Simulation summary

Within r²SCAN, an In atom (bonded to 5 O; to 6 O without the defect; 2.64 Å from the defect) at an O vacancy (charge 0; the missing O was bonded to 3 In and 1 Zn; nearest metals Zn at 1.7 Å, In at 1.8 Å, In at 2.6 Å, In at 3.1 Å and In at 3.3 Å) in amorphous InGaZnO4 (cooled at 3 K/ps) (remark: not checked against measurements; a learned potential made the glass; with the core hole its sign may differ) is found to have an initial-state In 1s binding-energy shift (relative to its element's mean in the defect-free film) of 0.35 eV and an initial-state In 1s binding-energy shift (relative to the same atom without the defect) of -0.02 eV.